First-principles data

Crystal	Case	Functional	e²Qq/h of ¹¹⁵In [MHz]	Voronoi atomic spin population ρ [electrons]
bixbyite In2O3	Rh substituting for In, charge +2, spin 1, on the In site with 6 O at a mean 2.18 Å, about Ci symmetry, nucleus: In with 6 O at 2.12 to 2.28 Å, 3.35 Å from the atom with the most spin, mean of 2 alike	r2SCAN on HSE06 geometries	148	-0.001